Calculated properties

We ran CAM-B3LYP on Cd3HgS4 (space group No. 38) (remark: doubtful: it includes the strain energy of another functional's geometry) and found that its energy of mixing from HgS and CdS in the P42/mnm structure is 1.595 meV/atom.
We ran CAM-B3LYP on CdHgS2 (space group No. 65) (remark: doubtful: it includes the strain energy of another functional's geometry) and found that its energy of mixing from HgS and CdS in the P42/mnm structure is 3.126 meV/atom.